Task: estimate the hybrid DFT (HSE06) result for V3Si2O8 (space group Cmce).
Answer: theoretical least direct gap 1.88 eV, density 4.28 g/cm³ and energy above competing phases 50 meV/atom

Q: What does r²SCAN+rVV10 give for hexagonal NaRb₂(20-21) surface (space group P6₃/mmc, #194)?
A: The surface energy is 0.09 J/m².